compound & space group & system & theory & result \\
\hline
Ge$_{4}$S$_{5}$Te$_{3}$ & Cm & at the lattice parameters of Sn$_{4}$S$_{5}$Te$_{3}$ & PBEsol & mean distance to the nearest neighbour 2.402 Å; mean distance from the Ge site to its 6 nearest neighbours 2.706 Å \\
FeTiCaSrO$_{6}$ & F$\bar{4}$3m & at the lattice parameters of SrCaZrFeO$_{6}$ & PBE & mean distance to the nearest neighbour 2.124 Å; mean distance from the Ti site to its 6 nearest neighbours 1.991 Å \\
HfSeTe & - & 2D form, at the lattice parameters of WSeTe & PBEsol & mean distance to the nearest neighbour 2.689 Å; height between the outermost atoms 3.837 Å; mean distance from the Hf site to its 6 nearest neighbours 2.742 Å \\
galena (PbS) & Fm$\bar{3}$m & ε = +3% along [110], all other strain components zero & PBEsol & mean distance to the nearest neighbour 2.950 Å; shortest distance from Pb to its first shell of neighbours 2.950 Å; longest distance from Pb to its first shell of neighbours 2.995 Å \\
SnNiCuIn & F$\bar{4}$3m & at the lattice parameters of AuCuNiSn & PBEsol & mean distance to the nearest neighbour 2.698 Å; mean distance from the In site to its 8 nearest neighbours 2.698 Å \\
VTaO$_{5}$ & P2$_{1}$/m & biaxially strained by +3.6% in the (001) plane, cell otherwise fixed & PBE+D3(BJ) & mean distance to the nearest neighbour 1.807 Å; shortest distance from O to its first shell of neighbours 1.584 Å; longest distance from O to its first shell of neighbours 2.043 Å \\
HfZrTi2O8 & C222 & +2% biaxial strain in the (100) plane, other dimensions held & r²SCAN & mean distance to the nearest neighbour 2.010 Å; shortest distance from Zr to its first shell of neighbours 2.062 Å; longest distance from Zr to its first shell of neighbours 2.183 Å \\
ScBiO$_{3}$ & R3c & at the lattice parameters of BiFeO$_{3}$ & PBE & mean distance to the nearest neighbour 2.092 Å; mean distance from the Sc site to its 6 nearest neighbours 2.079 Å \\
GaAu$_{4}$La$_{2}$Sb & R$\bar{3}$m & biaxially strained by +2.4% in the (10$\bar{1}$0) plane, cell otherwise fixed & PBEsol & mean distance to the nearest neighbour 2.933 Å; shortest distance from La to its first shell of neighbours 2.985 Å; longest distance from La to its first shell of neighbours 3.669 Å \\
Pb2Si3CGe4 & R3m & on the lattice of Sn2Si3CGe4 & PBEsol & mean distance to the nearest neighbour 2.300 Å; mean distance from the Pb site to its 4 nearest neighbours 2.610 Å \\
AlNi & Pnma & at the lattice parameters of NiSi & PBEsol & mean distance to the nearest neighbour 2.315 Å; mean distance from the Al site to its 8 nearest neighbours 2.432 Å \\
Zn2SSe & Cm & +3.6% shear strain between [001] and [010] & PBEsol & mean distance to the nearest neighbour 2.351 Å; shortest distance from Zn to its first shell of neighbours 2.320 Å; longest distance from Zn to its first shell of neighbours 2.442 Å \\
Pb$_{2}$Cu$_{2}$Th & P4/nmm & at the lattice parameters of ThCu$_{2}$Sn$_{2}$ & r²SCAN & mean distance to the nearest neighbour 2.708 Å; mean distance from the Pb site to its first shell of neighbours 2.607 Å \\
Sn$_{3}$Si$_{7}$ & R3m & biaxially strained by +1.5% in the (0001) plane, cell otherwise fixed & PBEsol & mean distance to the nearest neighbour 2.475 Å; shortest distance from Sn to its first shell of neighbours 2.564 Å; longest distance from Sn to its first shell of neighbours 2.614 Å \\
Pd$_{3}$Fe$_{2}$Mn & P4/mmm & shear strain of +4.5% between the [001] and [100] directions & PBE & mean distance to the nearest neighbour 2.648 Å; shortest distance from Mn to its first shell of neighbours 2.677 Å; longest distance from Mn to its first shell of neighbours 2.775 Å \\
MoTiSe$_{3}$Te & - & 2D form, at the lattice parameters of WMoSe$_{3}$Te & PBEsol & mean distance to the nearest neighbour 2.544 Å; height between the outermost atoms 3.575 Å; mean distance from the Ti site to its 6 nearest neighbours 2.560 Å \\
Ga & - & 2D form & PBEsol & mean distance to the nearest neighbour 2.619 Å; height between the outermost atoms 2.619 Å; lattice constant a 2.844 Å; lattice constant b 4.571 Å; mean distance from the Ga site to its 3 nearest neighbours 2.667 Å \\
Pd$_{2}$Ir$_{2}$GeSi & P3m1 & biaxially strained by +1.5% in the (10$\bar{1}$0) plane, cell otherwise fixed & PBE & mean distance to the nearest neighbour 2.489 Å; shortest distance from Ge to its first shell of neighbours 2.486 Å; longest distance from Ge to its first shell of neighbours 2.584 Å \\
BaPbHf2O6 & P4/mmm & +3.6% shear strain between [100] and [001] & r²SCAN & mean distance to the nearest neighbour 2.227 Å; shortest distance from O to its first shell of neighbours 2.049 Å; longest distance from O to its first shell of neighbours 2.091 Å \\
Mo$_{2}$WHfN$_{4}$ & P2/m & shear strain of +3% between the [010] and [100] directions & PBE & mean distance to the nearest neighbour 2.197 Å; shortest distance from W to its first shell of neighbours 2.188 Å; longest distance from W to its first shell of neighbours 2.193 Å \\
PtZrSi & P4$_{2}$22 & ε = +1% along [100], all other strain components zero & PBEsol & mean distance to the nearest neighbour 2.622 Å; shortest distance from Zr to its first shell of neighbours 2.652 Å; longest distance from Zr to its first shell of neighbours 3.105 Å \\
NbN & Fm$\bar{3}$m & at the lattice parameters of ZrN & PBE & mean distance to the nearest neighbour 2.297 Å; mean distance from the Nb site to its 6 nearest neighbours 2.297 Å \\
Al$_{4}$PSb$_{3}$ & Cm & at the lattice parameters of Ga$_{4}$PSb$_{3}$ & PBEsol & mean distance to the nearest neighbour 2.510 Å; mean distance from the Al site to its 4 nearest neighbours 2.579 Å \\
ScTaO4 & P-4m2 & on the lattice of YTaO4 & PBEsol & mean distance to the nearest neighbour 2.030 Å; mean distance from the Sc site to its 4 nearest neighbours 2.074 Å \\